{"formula": "cadmium beryllium telluride Cd₃BeTe₄", "sg": "No. 121", "case": "Hᵢ center, under the most favorable growth conditions for the defect", "xc": "r2SCAN+rVV10 with HSE06 band edges", "defect formation energy at the valence band maximum (q = +1) [eV]": 1.20, "defect formation energy at the valence band maximum (q = 0) [eV]": 2.48, "defect formation energy at the valence band maximum (q = -1) [eV]": 2.87}
{"formula": "zinc blende indium nitride", "case": "Zn_In center, reservoirs: phases into which the host would decompose", "xc": "r2SCAN with HSE06 band edges", "defect formation energy at the valence band maximum (q = 0) [eV]": 2.02, "defect formation energy at the valence band maximum (q = -1) [eV]": 2.21}
{"formula": "Zn₂Ge₂As₃P", "sg": "No. 5", "case": "Li_Zn center, under the most favorable growth conditions for the defect", "xc": "r2SCAN with HSE06 band edges", "defect formation energy at the valence band maximum (q = 0) [eV]": 0.88, "defect formation energy at the valence band maximum (q = -1) [eV]": 0.89}
{"formula": "copper molybdenum selenide Cu₂MoSe₄", "sg": "No. 111", "case": "Moᵢ center, under the most favorable growth conditions for the defect", "xc": "r2SCAN+rVV10 with HSE06 band edges", "defect formation energy at the valence band maximum (q = +3) [eV]": 3.29, "defect formation energy at the valence band maximum (q = +2) [eV]": 3.05, "defect formation energy at the valence band maximum (q = +1) [eV]": 3.22, "defect formation energy at the valence band maximum (q = 0) [eV]": 4.04, "defect formation energy at the valence band maximum (q = -1) [eV]": 5.61, "defect formation energy at the valence band maximum (q = -2) [eV]": 7.43}
{"formula": "Ca4Nb2O9", "sg": "P21/c", "case": "Ca vacancy, site 4e at 0.41 0.05 0.16, in the growth that favours it most", "xc": "r2SCAN with HSE06 band edges", "remark": "By its imaginary polar vibration the perfect crystal would distort at 0 K, and these numbers are for the undistorted form", "defect formation energy at the valence band maximum (q = +4) [eV]": -1.22, "defect formation energy at the valence band maximum (q = +3) [eV]": -0.74, "defect formation energy at the valence band maximum (q = +2) [eV]": 0.04, "defect formation energy at the valence band maximum (q = +1) [eV]": 1.81, "defect formation energy at the valence band maximum (q = 0) [eV]": 3.06, "defect formation energy at the valence band maximum (q = -1) [eV]": 4.20}
{"formula": "barium aluminum oxide BaAl₄O₇", "sg": "No. 31", "case": "v_O center, 4b lattice site, (x, y, z) = (0.13, 0.73, 0.83), growth limit where this defect forms most easily", "xc": "r2SCAN with HSE06 band edges", "remark": "further charges may be stable", "defect formation energy at the valence band maximum (q = +2) [eV]": -7.04, "defect formation energy at the valence band maximum (q = +1) [eV]": -2.57, "defect formation energy at the valence band maximum (q = 0) [eV]": 0.70}
{"formula": "strontium indium selenide SrIn₂Se₄", "sg": "No. 70", "case": "F_Se center, 32h position, fractional coordinates 0.01, 0.0, 0.16, optimal growth conditions for forming this defect", "xc": "r2SCAN+rVV10 with HSE06 band edges", "defect formation energy at the valence band maximum (q = +1) [eV]": 0.18, "defect formation energy at the valence band maximum (q = -1) [eV]": 3.53}
{"formula": "AsSF", "sg": "No. 11", "case": "As_S center, under the most favorable growth conditions for the defect", "xc": "r2SCAN+rVV10 with HSE06 band edges", "defect formation energy at the valence band maximum (q = +1) [eV]": 0.93, "defect formation energy at the valence band maximum (q = 0) [eV]": 1.14, "defect formation energy at the valence band maximum (q = -1) [eV]": 3.27}